* trigonal ordered Mg4.5Cd0.5In (P-3m1, No. 164): MACE-MPA-0 (machine-learned potential) enthalpy of formation -0.1 eV/atom
* CaMg3Rh4N4 (I-42m): MS-B86bl density of states within about 0.4 eV of the Fermi energy 0.381 states/eV per atom, mixing enthalpy with respect to P42/mmc CaRhN and P42/mmc MgRhN 6.356 meV atom⁻¹
* rhombohedral ZnCaPH (R-3m, No. 166): PET-MAD-S 1.6 (machine-learned potential) frequency of the lowest Γ-point optical mode (negative values denote imaginary frequencies) 93.75 cm⁻¹
* monoclinic SnK2Br4 (C2/m, No. 12): rev-vdW-DF2 (remark: doubtful: it relaxed to a cell whose proportions differ from the given one's by over 8%) enthalpy of formation -1.6 eV/atom
* rhombohedral ordered In0.5Ga2.5BP4 (R3m, No. 160), using the InGa5B2As8 cell parameters: r²SCAN (remark: without LO-TO splitting) ω_max(Γ) 663 cm⁻¹
* rhombohedral AlZnPdBa (R3m, No. 160): PET-OMat-S (machine-learned potential) elastic stiffness c44 8.94 GPa, VRH Poisson's ratio 0.350, longitudinal wave speed c_L in a polycrystal 3.523 km/s, transverse elastic wave velocity in the polycrystal 1.691 km/s, Debye temperature Θ_D from the average sound velocity 192.9 K
* orthorhombic AlO (Immm, No. 71): PET-OMat-S (machine-learned potential) lattice thermal conductivity at 300 K, averaged over x, y and z 31.89 W/(m K), Tr(κ_L)/3 at 300 K with zero isotopic mass variance 31.91 W/(m K)
* hexagonal TaGe2 (P6222, No. 180), at 5 GPa: r²SCAN volume change -2.854 %
* BaCa2Zn (P4/mmm): MACE-MPA-0 (machine-learned potential) K_0 19 GPa
* cubic RuMoVTa (F-43m, No. 216): LDA density of states within about 0.2 eV of the Fermi energy 0.542 states/eV per atom
* tetragonal InAg2Au (I-4m2, No. 119): PET-OMat-S (machine-learned potential) mean atomic volume 19 Å3/atom
* trigonal Mo3NbS2Se6 (P3m1, No. 156): rVV10 mean atomic volume 21 Å3/atom
* rhombohedral Bi2S3 (R-3c, No. 167), uniaxial [0001] strain of -0.8%: r²SCAN (remark: without LO-TO splitting) ω_max(Γ) 288 cm⁻¹
* hexagonal BP (P-6m2, No. 187): HSE06 density of states within about 0.2 eV of the Fermi energy 0.248 states/eV per atom, avg. Fermi velocity v_F 17.96 10⁵ m/s
* CdHg6Se5Te2 (R3m): PBEsol frequency of the lowest Γ-point optical mode (negative values denote imaginary frequencies) 13.95 cm⁻¹
* monoclinic HgCu2SiSSe3 (Cm, No. 8): PBEsol VRH shear modulus G 26.15 GPa, VRH-averaged elastic modulus E 70.00 GPa, VRH Poisson's ratio 0.339, longitudinal wave speed c_L in a polycrystal 4.182 km/s, transverse elastic wave velocity in the polycrystal 2.066 km/s, Debye temperature Θ_D from the average sound velocity 249.6 K